Calculated properties

CaBe2As2 in P-3m1, (11-20) surface, 5.8 Å film
functional: r2SCAN
conduction band minimum below the vacuum level: 3.2 eV

LaSc₂S₄I in P4/mmm, no. 123, V_Sc×, 32-atom host supercell, chemical potentials taken from the elemental phases
functional: PBEsol
E_form: 7.4 eV